First-principles data

We ran HSE on the Mg(Ga)-O(As) associate in gallium arsenide (GaAs) (ground-state configuration in each charge state) (remark: a charge isn't stable at this strain) and found that its thermodynamic transition level ε(0/-1) relative to the valence band maximum at a hydrostatic volumetric strain of +1.5% is 1.248 eV and its defect level (0/-1) above Ev with +2% biaxial strain in the (001) plane, in the energetically preferred orientation is 1.099 eV.